DFT results

gas-phase dissociative ionization e⁻ + BMe2(CH2Ph) → BMe(CH2Ph) + CH3⁺ + 2 e⁻ | PBE0-D3(BJ)//ωB97X-D3(BJ) (remark: not checked against measurements) | thermochemical threshold E<sub>th</sub>(0 K): 14.31 eV
S vacancy near the a-HfO<sub>2</sub>/monolayer-MoS<sub>2</sub> interface, 1.5 Å into the monolayer MoS2 from interface 2, total charge +1, reaction: H in the S vacancy → the vacancy + H on a nearby anion | r²SCAN+rVV10 + harmonic transition-state theory (remark: one path at one site in one model; only H's modes are counted; no tunnelling; not checked against measurements) | forward-rate isotope ratio, H over D, at T = 125 °C: 1.0 | forward-rate isotope ratio, H over D, at T = 400 °C: 1.2
short-circuited TiN(111)/Pca2_1-Hf<sub>0.5</sub>Zr<sub>0.5</sub>O<sub>2</sub>(001)/TiN(111) heterostructure with each electrode terminated by its Ti plane, 8 cation planes thick, ordered alloy, rock-salt TiN strained to fit the film, abrupt single-domain model, polarization counted from cubic fluorite, with W in place of all the outermost cations and 1 O added for each outermost cation at its top interface, polarized away from the top interface | spin-polarized r²SCAN+rVV10 on geometries relaxed without spin (remark: the same calculation in HSE06 missed its lab check; the film became distorted at an interface) | electron barrier height for polarization directed away from the interface: 2.24 eV | conduction-band offset from the electrode Fermi level (P toward the interface): 0.35 eV | hole injection barrier at the electrode from which the polarization points away: 2.35 eV | p-type SBH (polarization into the interface): 4.24 eV
reaction MoCp2Cl2* → Mo(cyclo[CCHCHCHCH])CpCl2* + H* on Mo(110) precovered with 11.4 O per nm², surface cell area 1.75 nm² | rev-vdW-DF2 (remark: the layer has a lower arrangement that the search missed; the layer rearranges into a higher form than its reference, and a lower one may exist) | d(C–H) at the transition state for the bond being cleaved: 1.50 Å | imaginary frequency of the transition state (magnitude, rigid slab): 947 cm⁻¹ | total net Bader charge of the adsorbed species in the TS geometry: -0.25 e | ZPE correction to the forward barrier: -0.16 eV
Ga-Zn-O in the amorphous phase (Ga:Zn at. ratio 5:1), O atom (bonded to 3 Ga; 2.26 Å from the defect) at interstitial H (charge -1; as a hydroxyl; nearest metals Ga at 2.2 Å, Zn at 2.5 Å, Ga at 2.5 Å, Ga at 2.7 Å and Ga at 3.1 Å) | DFT (r2SCAN) (remark: not checked against measurements; a learned potential made the glass; metals trap two of the electrons; includes a lasting rearrangement of the glass; without the cell's charged background, about 0.2 eV higher per unit of positive charge; with the core hole its sign may differ) | O 1s BE shift (initial state only) vs. mean O BE of the defect-free film: -0.22 eV | initial-state O 1s core-level binding energy shift relative to the same atom in the defect-free structure: -0.10 eV
In-Ga-O in the amorphous phase (In:Ga at. ratio 1:2), quenched structure 3, no defects | LAK ΔSCF on r²SCAN geometries (remark: such values missed their lab check; a learned potential made the glass) | Δ[E<sub>B</sub>(O 1s) − E<sub>B</sub>(In 3d)] (mean binding energies, relative to crystalline In<sub>2</sub>O<sub>3</sub>): 0.23 eV | change in mean [BE(O 1s) − BE(Ga 2p)] vs. crystalline β-Ga<sub>2</sub>O<sub>3</sub>: -0.31 eV
the reaction CH2NH2* → CH2* + NH2* on Pt(111) | harmonic transition-state theory on r²SCAN+rVV10//rev-vdW-DF2 (remark: the same calculation in rev-vdW-DF2 missed its lab check on barriers) | log₁₀ of the forward rate constant k<sub>f</sub> (s⁻¹) at 200 °C: -5.3 | log₁₀ of the forward rate constant k<sub>f</sub> (s⁻¹) at 300 °C: -1.8 | log₁₀ of the forward rate constant k<sub>f</sub> (s⁻¹) at 400 °C: 0.7 | log10(k<sub>rev</sub>/s⁻¹) at 300 °C, per site at unit coverages: 1.6
SiO<sub>2</sub>(101) (α-cristobalite, 4.9 single silanols/nm²), band of the Si-O stretch of OH bonded to Si (mixed with the motion of the slab's own bonds; the higher in wavenumber of 2 such; one mode per cell) at the reacting site after the step O-HfI3* + H2S → O-HfI2(SH)* + HI (earlier: HfI4 binds at O-H and loses I as HI), cell area 1.6 nm² | DFT (PBEsol) (remark: not checked against measurements; the product may have lower forms; rough, from few k-points) | per-cell infrared absorption intensity summed over x and y in the surface plane: 120 km/mol
wurtzite cadmium monosulfide, Bi-on-S substitution | hybrid DFT (HSE06) (remark: spin-orbit coupling matters here, and is left out; not checked against measurements) | transition level (3+/+) above E<sub>v</sub>: 0.61 eV | transition level (3+/+) below E<sub>c</sub>: 1.61 eV | donor level (+/0) above E<sub>v</sub>: 0.92 eV | donor level (+/0) below E<sub>c</sub>: 1.31 eV | acceptor level (0/-) above E<sub>v</sub>: 1.45 eV | acceptor level (0/-) below E<sub>c</sub>: 0.78 eV
argutite (germanium(IV) oxide), Ni-on-Ge substitution, net spin moment: 0 μB for charge 0, 1 μB for charge -1 | DD-r²SCAN | acceptor level (0/-) above E<sub>v</sub>: 1.41 eV | acceptor level (0/-) below E<sub>c</sub>: 3.59 eV
the aqueous oxidation of the Si-Si bond of SiH(SiH3)F-SiH3 (a cluster model of silicon) by H2O2 with F⁻, 3 further explicit waters, etchant at 1 mol/L, its parts already together, multistep oxidation | ωB97M-V/SMD//B3LYP-D4 (remark: this method missed its lab check) | ΔG(separated reactants → reactant complex) at 25 °C: 11.8 kJ/mol | Gibbs energy of the addition intermediate at 25 °C measured from the isolated reactants: 16.3 kJ/mol | Gibbs free energy of TS2 (Si–O bond formation, Si–Si and O–O bond cleavage, 3 H transfers) relative to the separated reactants at 25 °C: 49.6 kJ/mol | product-complex free energy at 25 °C, referenced to the free reactants: -537.7 kJ/mol
the reaction Al(C2H5)(dmap)* → Al(dmap)* + C2H5* on Al/Cu-terminated η2-CuAl(001) (axes b < c < a), dmap: 1-dimethylamino-2-propoxide | harmonic transition-state theory on r²SCAN+rVV10//rev-vdW-DF2 (remark: the same calculation in rev-vdW-DF2 missed its lab check on barriers) | log₁₀ of the forward rate constant k<sub>f</sub> (s⁻¹) at 200 °C: 4.0 | log₁₀ of the forward rate constant k<sub>f</sub> (s⁻¹) at 300 °C: 5.5 | log₁₀ of the forward rate constant k<sub>f</sub> (s⁻¹) at 400 °C: 6.5 | log10(k<sub>rev</sub>/s⁻¹) at 300 °C, per site at unit coverages: 3.9